Calculated properties

## In2Al2AsSb3 (P1, triclinic)
DFT (PBEsol) results
lowest zone-center optical phonon frequency (negative if imaginary): 33.68 cm-1

## intermetallic AuBi(110) surface (Fm-3m, cubic), slab thickness = 6.2 Å
HSE06 hybrid DFT results
remark: doubtful
N(E) within ~0.2 eV of EF: 0.358 states/eV per atom

## Sc2Rh4Pt2B (I4/mmm), (101) surface, 18.4 Å film
HSE06 hybrid DFT results
theoretical electronic band gap: 0.00 eV

## Pb5CdSe3Te3 (Pmm2, orthorhombic), point defect Au_{Pb} (site 3 of 5), 1 of 10 replaced
DFT (PBEsol) results
theoretical HOMO-LUMO gap: 0.000 eV